Computed values

Crystal	Space group	System	Functional	Remark	Average nearest-neighbor outward relaxation at the defect site [Å]	Greatest distance moved by any host atom [Å]
triclinic K<sub>3</sub>Na<sub>3</sub>B<sub>2</sub>S<sub>6</sub>	P-1	neutral V<sub>Na</sub> (8-fold site), 28 atoms per supercell	DFT-PBEsol	-	0.088	0.576
orthorhombic Ti<sub>3</sub>CN<sub>2</sub>	Immm	neutral V<sub>C</sub>, 30 atoms per supercell	DFT-PBEsol	-	0.101	0.114
LaBeSbO	P4/nmm	neutral Be-on-Sb antisite, 32-atom cell	DFT-PBE	-	-0.319	0.321
hexagonal LaAgO<sub>2</sub>	P6<sub>3</sub>/mmc	neutral La<sub>Ag</sub>, 32 atoms per supercell	DFT-PBE	-	0.123	0.232
rhombohedral Sb<sub>2</sub>Te<sub>3</sub>	R-3m	neutral Sb<sub>Te</sub> (3-fold site), 35 atoms per supercell	PBE+D3(BJ)	-	-0.131	0.142
GeSi9	I-4m2	neutral Si vacancy (site 3 of 5), 50-atom cell	DFT-PBEsol	doubtful: a label or description may not fit the structure that was computed	-0.575	2.042
rock-salt PbTe	Fm-3m	neutral Pb vacancy, 32-atom cell	DFT-PBE	-	0.028	0.041
orthorhombic Al<sub>3</sub>NPAs	Imm2	neutral Al<sub>P</sub>, 30 atoms per supercell	DFT (r2SCAN)	-	0.165	0.286
orthorhombic Zr<sub>2</sub>TaCo<sub>2</sub>Si<sub>3</sub>	Cmc2<sub>1</sub>	neutral V<sub>Si</sub> (site 3 of 3), 48 atoms per supercell	DFT-PBEsol	-	-0.017	0.214
AgBiS2	R-3m	neutral S vacancy, 28-atom cell	DFT-PBE	-	-0.199	0.546
monoclinic MgCd<sub>2</sub>ZnS<sub>4</sub>	Pm	neutral V<sub>S</sub> (next to 3 Cd and 1 Mg), 32 atoms per supercell	DFT (r2SCAN)	-	-0.136	1.141
hexagonal BaAgBi	P6<sub>3</sub>/mmc	neutral V<sub>Ba</sub>, 24 atoms per supercell	DFT (r2SCAN)	-	-0.030	0.069